DFT results

* gas-phase dissociative ionization e⁻ + BMe(NH2) → B(NH2)⁺ + CH3 + 2 e⁻: CCSD(T)//ωB97X-D3(BJ) (remark: not checked against measurements) reaction threshold energy from thermochemistry at 0 K 11.89 eV
* MoO(NH2)(OH)(a) + H(a) → MoO(NH2)(a) + H2O(a) step on a β-Mo2N(001) slab with both Mo and N in the terminating layer: RPBE//rev-vdW-DF2 (remark: this method puts whole depositions too far uphill) surface reaction energy ΔE, each adsorbate in its own cell 0.54 eV
* the gas-phase dissociative electron attachment e⁻ + IrFCl → IrF⁻ + Cl: CCSD(T)//ωB97X-D3(BJ) (remark: not checked against measurements) reaction threshold energy from thermochemistry at 0 K 2.21 eV
* low-density amorphous InGaZnO4 (4.75 g/cm³), O atom (neighbours Zn at 1.94 Å (which has 4 O), Zn at 1.95 Å (4 O), Zn at 2.04 Å (4 O), In at 2.23 Å (3 O); 3.5 Å from the defect) at an O vacancy holding one H (charge -1; as H on metal; the missing O was bonded to 1 In, 1 Ga and 1 Zn; nearest metals In at 1.7 Å, Zn at 1.8 Å, Ga at 2.3 Å, In at 3.7 Å and In at 4.2 Å): LAK on r²SCAN geometries (remark: such values missed their lab check; a learned potential made the glass; metals trap two of the electrons, and in HSE06 such forms are almost never as stable as charge +1) ¹⁷O C_Q -1.98 MHz, η_Q 0.24
* h-boron nitride, Mo_{i} center: r²SCAN+rVV10 (remark: the spin is unsure; a lower state may be missing) no. of unpaired electrons for defect charge +2 2, no. of unpaired electrons for defect charge +1 1, no. of unpaired electrons for defect charge 0 0.0, no. of unpaired electrons for defect charge -2 0.0, Mo local moment for q = +2 (PAW sphere) 1.68 μB, Mo local moment for q = +1 (PAW sphere) 0.92 μB
* gas-phase dissociative ionization e⁻ + In(MeCp) → In + MeCp⁺ + 2 e⁻: PBE0-D3(BJ)//ωB97X-D3(BJ) (remark: not checked against measurements; a ground state's spin is unsure) reaction threshold energy from thermochemistry at 0 K 10.90 eV
* NiAs-type platinum monobismuthide: r²SCAN with spin–orbit coupling (remark: not checked against measurements) resistivity–mean free path product for transport along a, constant-λ approximation 9.86 ×10⁻¹⁶ Ω m², ρ₀λ product along c (constant mean free path approximation) 13.7 ×10⁻¹⁶ Ω m², direction-averaged ρ₀λ product (constant mean free path approximation) 10.9 ×10⁻¹⁶ Ω m²
* beta-silicon nitride, Au_{Si} center, charge +1, spin 1, about C1 symmetry, nucleus: Au with 4 N at 1.94 to 2.14 Å, part of the defect, 1.94 Å from the atom with the most spin: HSE (remark: transition-metal guests' couplings missed their lab check; the orbital term is left out, and may be large) A(¹⁹⁷Au) principal value (smallest in magnitude) -63.9 MHz, intermediate-magnitude principal value of the ¹⁹⁷Au hyperfine tensor -87.5 MHz, ¹⁹⁷Au principal hyperfine coupling constant of largest magnitude -95.8 MHz, core-polarization part of the isotropic ¹⁹⁷Au hyperfine coupling -26.1 MHz
* the gas-phase dissociative ionization e⁻ + BMe2(NMe2) → BMe2⁺ + NMe2 + 2 e⁻: ωB97M-V//ωB97X-D3(BJ) (remark: not checked against measurements) reaction threshold energy from thermochemistry at 0 K 11.18 eV
* amorphous Al2O3 film on a β-Ga2O3(-201) substrate, O atom (bonded to 3 Al at 1.79 to 1.93 Å and 1 Ga at 2.14 Å; 1.0 Å into the amorphous Al2O3 from the interface) in a stack: HSE06 ΔSCF (remark: atoms' shifts narrowly missed their lab check; one small model of the interface; the glass has partly ordered; includes this model's interface dipole) O 1s binding energy shift with respect to the average peak position within the β-Ga2O3 0.22 eV
* rutile-type TiO2–SiO2 superlattice with (100) interfaces, layers alternately 1 and 3 cation planes thick, stress-free, space group P2/m, axes in the ideal rutile setting, mechanically clamped single-domain response at 0 K: r²SCAN+rVV10 with PBEsol's Born charges and ε∞ (remark: this method missed its lab check; undoped rutile TiO2 comes out much too soft) mean static relative permittivity 32.8, out-of-plane static dielectric constant 15.8, static k-value in the a direction 15.8, static relative permittivity along the b axis 17.2, static k value in the c direction 65.6
* an isolated pair of neutral V and W atoms, lowest electronic state found, relative to the separate atoms: scalar-relativistic LDA (remark: not checked against measurements) interaction energy at a separation of 0.3 Å 9457.6 eV, interaction energy at a separation of 0.35 Å 6299.3 eV, interaction energy at a separation of 0.4 Å 4286.9 eV, interaction energy at a separation of 0.45 Å 2983.1 eV, interaction energy at a separation of 0.5 Å 2129.9 eV, interaction energy at a separation of 0.6 Å 1153.2 eV
* MoF(NH2) + F⁻ channel of DEA to gaseous MoF2(NH2): ωB97M-V//ωB97X-D3(BJ) (remark: not checked against measurements) reaction threshold energy from thermochemistry at 0 K 2.19 eV
* N on O's site in amorphous Ga-Zn oxide (Ga:Zn = 1:2), at an O site originally bonded to Zn at 1.95 Å, Zn at 1.97 Å, Zn at 2.00 Å, Zn at 2.02 Å: r²SCAN (remark: a learned potential made the glass; not checked against measurements, and a related check on crystals missed; a single hole may be bound too weakly; one site in one model) (+1/0) defect level below the bottom of the conduction band 1.31 eV, (0/−1) defect level below the bottom of the conduction band 0.32 eV, (+1/0) defect level above the top of the valence band 0.25 eV, (0/−1) defect level above the top of the valence band 1.24 eV
* monoclinic hafnium dioxide (No. 14), H_{i}–F_{O} pair, charge -1, spin 1/2, on the O site with 3 Hf at a mean 2.08 Å, about C1 symmetry, nucleus: Hf with 7 O at 2.05 to 2.22 Å, 4.08 Å from the atom with the most spin: r²SCAN on HSE06 geometries (remark: hardly checked against measurements for such a metal; this charge is never the stable one; the orbital term is left out, and may be large; the isotropic part lacks core polarization) isotropic hyperfine coupling constant of ¹⁷⁷Hf 18.1 MHz, b(¹⁷⁷Hf) in A∥ = a + 2b -0.82 MHz
* ordered In0.125Al0.875N (No. 8), Ru_{In} center, ordered alloy: r²SCAN with HSE06 band edges E_ZPL (hole capture, initial charge 0) 2.98 eV, d_FC (hole capture, initial charge state 0) 0.70 eV, average phonon energy ⟨ħω⟩ for hole trapping at a defect of charge 0 80 meV, Huang–Rhys factor S (lower bound, hole capture, q = 0) 8.7, crossing-point barrier for nonradiative multiphonon hole capture by the center in charge state 0 1.87 eV, emission FWHM at room temperature for hole capture in charge state 0 0.58 eV
* SiMe2Cl2 adsorbed on bare Ru(0001), adsorbed without dissociation, 0.99/nm²: rev-vdW-DF2 (remark: the same calculation in r2SCAN+rVV10 missed its lab check; at best metastable, as a reacted form is lower in r2SCAN+rVV10) E_ad (negative values indicate attraction to the surface) -0.71 eV
* a-Al3O3N, one He atom, bottleneck geometry for a single cell: centre to nearest atom of the empty glass 1.67 Å, ring composition 5 Al, 1 N and 4 O, shortest guest–glass separation He···O 1.93 Å: r²SCAN+rVV10 (remark: a learned potential made the glass) hopping distance for the barrier crossing 3.8 Å, max net atomic shift over the hop (glass atoms only) 0.2 Å, saddle-point energy of that single hop relative to its higher-energy endpoint (lower-precision settings) 0.66 eV, activation energy for that single hop out of the deeper well (coarser computational settings) 1.03 eV
* hydrogen-terminated 4H-SiC (000-1) with bilayer-height steps, reaction H* + H* → H2(g) (recombinative desorption) at two neighbouring atoms of a step's edge (Si-H and Si-H), 2.62 nm² supercell: r²SCAN+rVV10 ZPE contribution to the activation energy -0.14 eV
* capture of a free electron by vapor-phase SiF2(NCO) with dissociation to SiF2⁻ + NCO: ωB97M-V//ωB97X-D3(BJ) (remark: not checked against measurements) reaction threshold energy from thermochemistry at 0 K 2.56 eV
* w-AlN:B with B at 16.7% of cation sites, (0001) film, equibiaxial strain -3%, one SQS realization (Al40B8N48), lowest unconstrained path found for polarization switching in 48 f.u.: HSE06 on r²SCAN+rVV10 geometries theoretical bandgap (at the transition state) 5.17 eV
* TiN(100) (clean surface), reaction [CH3S]* + MoCl5 → Cl* + [CH3S]MoCl4 at a full inhibitor layer of methanethiol (bound by MeSH → CH3S* + ½ H2; 6.2 per nm²), surface cell area 1.78 nm²: rev-vdW-DF2//r²SCAN+rVV10 (remark: not checked against measurements; its electronic state is in doubt; other bonds change too) ΔE, separated reactants → adsorbed products -1.14 eV
* amorphous oxide with a metal composition of In:Ga:Zn = 1:2:1, In atom (neighbours O at 2.09, 2.11, 2.15, 2.17 and 2.34 Å; nearest metal Ga at 3.04 Å; 4.83 Å from the defect) at an O vacancy holding two H (charge +1; as H2; the missing O was bonded to 1 In, 1 Ga and 1 Zn; nearest metals Ga at 2.0 Å, Zn at 2.0 Å, In at 2.9 Å, Ga at 3.1 Å and Ga at 3.2 Å): LAK on r²SCAN geometries (remark: not checked against measurements; a learned potential made the glass; the isotropic part lacks core polarization; this form is never the stable one in HSE06) ¹¹⁵In isotropic hyperfine coupling constant 93.0 MHz, principal hyperfine parameter A_ii of ¹¹⁵In (smallest in magnitude) 92.0 MHz, ¹¹⁵In A-tensor principal value (middle by absolute value) 92.0 MHz, largest-magnitude principal value of the ¹¹⁵In hyperfine tensor 94.0 MHz
* clean W(110), MoCl5 adsorbed on a full inhibitor layer of trichloro(propyl)silane (bound by Si(nPr)Cl3 → SiC3H7* + 3 Cl*; 1.3 per nm²), less one molecule per cell,, 1.48 nm² surface unit cell, gas-phase pressure of 10 Pa: transition-state theory on rev-vdW-DF2//r²SCAN+rVV10 (remark: not checked against measurements; the inhibitors move aside, over an unknown barrier; with estimated vibrations) common logarithm of the fraction of sites occupied by the intact molecule at equilibrium at 400 °C, disregarding reactions 0.0